Computed values

According to r2SCAN, germanium (dopant: gallium, concentration: 10^20.18 atoms/cm³, growth temperature: 600 °C) (remark: in holes, at the solubility limit) has a log₁₀(doping limit/cm⁻³) of 20.75.